Calculated properties

GW (G0W0@PBE) predicts that Na2PtH6 (Fm-3m) (+1% biaxial strain in the (001) plane) has a calculated smallest direct gap of 6.598 eV.